First-principles data

1. CsNb6Te8 (space group P-3): r2SCAN+rVV10 theoretical density 7.48 g/cc, decomposition energy (negative if stable) 9 meV/atom, E_coh per atom 4.74 eV per atom, electronic DOS g(EF) 0.24 per eV per atom